Calculated properties

Within PBE0-D3(BJ)//ωB97X-D3(BJ), the ligand-exchange pathway from SiHCl₃ + SiH₃N(CH₃)₂ to SiCl₃N(CH₃)₂ + SiH₄ in the gas phase (remark: not checked against measurements; part of the path wasn't followed, so the barrier may be higher) is found to have an activation enthalpy at 298 K relative to the separated reactants on the singlet surface of 66.6 kJ/mol.